Calculated properties

- gas-phase reaction TiI3 → TiI2 + I: rev-vdW-DF2//PBE0-D3(BJ) (remark: not checked against measurements) enthalpy of reaction at 298 K 317.2 kJ/mol
- clean C54-TiSi2(001), intact adsorbed Si2Cl6, coverage 0.64 × 10¹⁴ cm⁻²: r2SCAN on r2SCAN+rVV10 geometries (remark: the thin slab distorts; the surface is metastable, as it has a lower form; partly dissociated, with a bond stretched by over 18%; at best metastable, as a reacted form is lower; a bond of the surface opens) work function (WF) of the surface with the adsorbed species 4.48 eV
- gas-phase reaction Ta(NEtMe)5 + HF → TaF(NEtMe)4 + HNEtMe: PBE0-D3(BJ) modulus of the imaginary harmonic frequency of the transition structure 207 cm^-1, dTS(F-H), breaking bond 1.182 Å, dTS(Ta-N), breaking bond 2.225 Å, d(N-H) of the forming bond in the transition state 1.217 Å, d(Ta-F) of the forming bond in the transition state 2.948 Å
- surface reaction CHNH_ads → HCN_ads + H_ads on single-crystal Co(0001): RPBE//rev-vdW-DF2 (remark: not checked against measurements) ΔE_rxn (species adsorbed separately) -0.32 eV